Task: estimate the GGA-PBEsol result for Cs2NaGaH6 (Fm-3m) (on the lattice of Cs2NaInH6) (remark: doubtful).
Answer: total (electronic + ionic) dielectric constant 13.4